Calculated properties

At the DFT-PBEsol level, Al_Si in cubic BaSi₂ (1 in every 32 substituted) (remark: doubtful: the moment doesn't fit the electron count, so bands are partly filled on this k-mesh) shows a computed HOMO-LUMO energy gap ΔEHL of 0.000 eV. According to r²SCAN+SOC, rhombohedral ordered In₀.₇₅Ga₀.₂₅As (space group R3m) has a computed HOMO-LUMO energy gap ΔEHL of 0.022 eV. At the DFT-PBEsol level, In_Ti (q = 0) in tetragonal hafnium titanium indium nitride Hf₂TiInN (space group P4/mmm) (cell size N_atoms = 30) (remark: doubtful: the moment doesn't fit the electron count, so bands are partly filled on this k-mesh) shows a computed HOMO-LUMO energy gap ΔEHL of 0.000 eV. At the DFT-r2SCAN level, a neutral Se-on-Bi antisite in LaTl2BiSe4 (space group P2/m) (32-atom cell) shows a computed HOMO-LUMO energy gap ΔEHL of 0.000 eV. According to DFT-HSE06, Sn_Al (site 7 of 7) in rhombohedral Al₇As₅Sb₂ (space group R3m) (1 in every 21 substituted) has a computed HOMO-LUMO energy gap ΔEHL of 0.000 eV. According to DFT-HSE06, Se substituting for C (6-fold site) in Al6C3N2 (space group R-3m) (1 in 12) has a computed HOMO-LUMO energy gap ΔEHL of 0.097 eV and a largest atomic spin magnetic moment of 0.000 μ_B. At the DFT-HSE06 level, a two-dimensional crystal of ZrHfS₂Te₂ shows a computed HOMO-LUMO energy gap ΔEHL of 0.176 eV. At the optB86b-vdW level, Si_Te (q = 0) in a sheet of Si₂Te (cell size N_atoms = 24) shows a computed HOMO-LUMO energy gap ΔEHL of 0.027 eV. According to DFT (LDA), Zn_In in wurtzite InAs (1 in every 24 substituted) has a computed HOMO-LUMO energy gap ΔEHL of 0.000 eV. According to DFT-PBEsol, Zn substituting for Hg (next to 2 Se and 2 Te) in Cd3Hg2Se4Te (space group P1) (1 in 6) has a computed HOMO-LUMO energy gap ΔEHL of 0.000 eV. At the DFT-PBEsol level, Zr_Cu (site 1 of 2) in kesterite-type SnZnCu₂S₄ (1 in every 8 substituted) shows a computed HOMO-LUMO energy gap ΔEHL of 0.000 eV. At the DFT-HSE06 level, Br_O (site 1 of 4) in n = 3 Ruddlesden–Popper Ti₃Sr₄O₁₀ (10% Br doping) shows a computed HOMO-LUMO energy gap ΔEHL of 2.111 eV, a M_tot per cell of 1 μ_B and a largest atomic spin magnetic moment of 0.718 μ_B. According to DD-r²SCANH, v_Sc (q = 0) in orthorhombic scandium gold oxide ScAuO₃ (space group Cmmm) (cell size N_atoms = 30) has a computed HOMO-LUMO energy gap ΔEHL of 0.986 eV, a M_tot per cell of 3 μ_B and a largest atomic spin magnetic moment of 0.700 μ_B. At the DFT-PBEsol level, Hg substituting for Ag (site 2 of 2) in MgAg2SnSe4 (space group I-4) (1 in 8) shows a computed HOMO-LUMO energy gap ΔEHL of 0.000 eV. According to DFT-HSE06, Cr_Si in ilmenite-type ZnSiO₃ (1 in every 8 substituted) has a computed HOMO-LUMO energy gap ΔEHL of 2.338 eV, a M_tot per cell of 2 μ_B and a largest atomic spin magnetic moment of 2.034 μ_B. At the rVV10 level, rhombohedral ordered In₀.₈Ga₀.₂N (space group R3m) shows a computed HOMO-LUMO energy gap ΔEHL of 0.000 eV. At the HLE16 level, Nb_Sn in orthorhombic SnZrS₃Se (space group Imm2) (1 in every 4 substituted) shows a computed HOMO-LUMO energy gap ΔEHL of 0.000 eV. At the HISS level, trigonal potassium barium vanadium fluoride KBaVF₆ (space group P3m1) shows a computed HOMO-LUMO energy gap ΔEHL of 5.223 eV and a largest atomic spin magnetic moment of 1.659 μ_B. According to DFT-PBEsol, Arᵢ (q = 0) in trigonal FeRbO₆I (space group P312) (cell size N_atoms = 27) has a computed HOMO-LUMO energy gap ΔEHL of 0.165 eV. At the HSE06+D3(BJ) level, Te_Br in orthorhombic ordered ZrBr₀.₅Cl₂.₅ (space group Amm2) (1 in every 4 substituted) (remark: doubtful: a missing or small moment may come from starting with too little spin, or none) shows a computed HOMO-LUMO energy gap ΔEHL of 0.000 eV. According to HISS, a neutral Ge vacancy (site 1 of 14) in Ge7Si (space group Pm) (32-atom cell) (remark: doubtful: the moment doesn't fit the electron count, so bands are partly filled on this k-mesh) has a computed HOMO-LUMO energy gap ΔEHL of 0.000 eV, a M_tot per cell of 0.755 μ_B and a largest atomic spin magnetic moment of 0.137 μ_B. At the SG4 level, Cd_Cu in stannite SnHgCu₂S₄ (25% Cd doping) shows a computed HOMO-LUMO energy gap ΔEHL of 0.000 eV. According to DFT-PBEsol, Sb substituting for Te in Hg3STe2 (space group C2) (1 in 8) has a computed HOMO-LUMO energy gap ΔEHL of 0.000 eV. According to r²SCAN+D3(BJ), Ga_Zn (site 1 of 2) in rhombohedral zinc indium sulfide Zn₂In₂S₅ (space group R3m) (1 in every 8 substituted) (remark: doubtful: the moment doesn't fit the electron count, so bands are partly filled on this k-mesh) has a computed HOMO-LUMO energy gap ΔEHL of 0.000 eV.